RuPtAl2 (Fm-3m) by r²SCAN => mean Bader charge (Ru) -1.74 e, mean Bader charge (Pt) -2.62 e, mean Bader charge (Al) 2.18 e
FeNi6Rh2 intermetallic (C2/m, #12) by r²SCAN => mean Bader charge (Fe) 0.62 e, mean Bader charge (Ni) 0.03 e, mean Bader charge (Rh) -0.40 e
CuZn13 intermetallic (C2/m, #12) by r²SCAN => mean Bader charge (Cu) -0.26 e, mean Bader charge (Zn) 0.02 e
CoPt2Zn (Pmmm) by r²SCAN => mean Bader charge (Co) 0.63 e, mean Bader charge (Pt) -0.64 e, mean Bader charge (Zn) 0.64 e
Na2USn2S6 (sodium uranium tin sulfide) (C2/m, #12) by r²SCAN+rVV10 => mean Bader charge (Na) 0.87 e, mean Bader charge (U) 2.15 e, mean Bader charge (Sn) 1.16 e, mean Bader charge (S) -1.03 e
In2MoTeO8 (Cmmm, #65) by r²SCAN => mean Bader charge (In) 2.04 e, mean Bader charge (Mo) 2.58 e, mean Bader charge (Te) 2.88 e, mean Bader charge (O) -1.19 e
Sn2BiSb (tin bismuth antimonide) (R-3m, #166) by r²SCAN+rVV10 => mean Bader charge (Sn) 0.27 e, mean Bader charge (Bi) -0.19 e, mean Bader charge (Sb) -0.35 e
Ca3Pt4Sn4 (I-43m) by r²SCAN => mean Bader charge (Ca) 1.44 e, mean Bader charge (Pt) -1.36 e, mean Bader charge (Sn) 0.28 e
Ba2Sc2(B2O5)(BO3)2 (C2/c, #15) by r²SCAN => mean Bader charge (Ba) 1.66 e, mean Bader charge (Sc) 2.16 e, mean Bader charge (B) 2.41 e, mean Bader charge (O) -1.57 e
Na4Ni7(PO4)6 (Cm, #8) by r²SCAN+U => mean Bader charge (Na) 0.91 e, mean Bader charge (Ni) 1.40 e, mean Bader charge (P) 3.86 e, mean Bader charge (O) -1.52 e
C16H8F6O2 (P2_1/c, #14) by r²SCAN+rVV10 => mean Bader charge (C) 0.29 e, mean Bader charge (H) 0.23 e, mean Bader charge (O) -1.23 e, mean Bader charge (F) -0.67 e
YZrCu (Cmcm) by r²SCAN => mean Bader charge (Y) 1.45 e, mean Bader charge (Zr) 0.21 e, mean Bader charge (Cu) -1.66 e
Ag6InO8(NO3) (Fmm2, #42) by r²SCAN => mean Bader charge (Ag) 1.07 e, mean Bader charge (In) 1.96 e, mean Bader charge (N) 0.87 e, mean Bader charge (O) -0.84 e
Eu2(CN2)Br2 (C2/m, #12) by r²SCAN => mean Bader charge (Eu) 1.57 e, mean Bader charge (C) 1.71 e, mean Bader charge (N) -1.65 e, mean Bader charge (Br) -0.78 e
zinc(II) selenide (R3m, #160) by r²SCAN => mean Bader charge (Zn) 0.83 e, mean Bader charge (Se) -0.83 e
Y5Mg4Cu intermetallic (P4/mmm, #123) by r²SCAN => mean Bader charge (Y) 1.09 e, mean Bader charge (Mg) -0.89 e, mean Bader charge (Cu) -1.92 e
HfAuIn2 intermetallic (P4/mmm, #123) by r²SCAN => mean Bader charge (Hf) 1.39 e, mean Bader charge (Au) -1.21 e, mean Bader charge (In) -0.09 e
HgWO3F2 (P2_1/m, #11) by r²SCAN => mean Bader charge (Hg) 1.31 e, mean Bader charge (W) 3.22 e, mean Bader charge (O) -1.03 e, mean Bader charge (F) -0.73 e
CsRbPbSe2 (cesium rubidium lead selenide) (C2/m, #12) by r²SCAN+rVV10 => mean Bader charge (Cs) 0.79 e, mean Bader charge (Rb) 0.79 e, mean Bader charge (Pb) 0.62 e, mean Bader charge (Se) -1.10 e
C6H8Cl8N4Pt (Pnnm, #58) by r²SCAN+rVV10 => mean Bader charge (Pt) 1.09 e, mean Bader charge (C) 0.72 e, mean Bader charge (N) -1.31 e, mean Bader charge (H) 0.34 e, mean Bader charge (Cl) -0.37 e
ordered Hg0.5Cd0.5Se (Cm, #8) by r²SCAN+rVV10 => mean Bader charge (Hg) 0.44 e, mean Bader charge (Cd) 0.81 e, mean Bader charge (Se) -0.63 e
Sr8Pt2Au3 intermetallic (Cmmm, #65) by r²SCAN => mean Bader charge (Sr) 1.25 e, mean Bader charge (Pt) -2.32 e, mean Bader charge (Au) -1.78 e
indium(I) fluoride (Aem2, #39) by r²SCAN+rVV10 => mean Bader charge (In) 0.83 e, mean Bader charge (F) -0.83 e
Zr3Cu4Ge2 (zirconium copper germanide) (P-62m, #189) by r²SCAN => mean Bader charge (Zr) 1.51 e, mean Bader charge (Cu) -0.47 e, mean Bader charge (Ge) -1.32 e